First-principles data

perovskite CaTiO3 with 2 La for Ca and 2 Ga for Ti in 8 formula units, one quasi-random cell, stress-free; DFT-PBEsol (remark: not checked against measurements; the perovskite cell's tilts and polarity may come from its cation order); energy relative to 0.75 perovskite CaTiO3 + 0.25 perovskite LaGaO3: 17.8 meV per formula unit